Calculated properties

crystal	symmetry	theory	bulk modulus B [GPa]
TaTe4	P4/mcc	PBEsol	39
HfRuTe	F-43m	WC	152
GaAl2PSb2	Imm2	PBEsol	61
GaBAsSb	Pmm2	PBEsol	81
CsH2PO3S	Cm	MACE-MPA-0 (machine-learned potential)	17
CsNaS	R-3m	PET-OMAD-S (machine-learned potential)	13
LaHfAs	P4/nmm	PBEsol	86
AlNbO4	I-4m2	PBEsol	185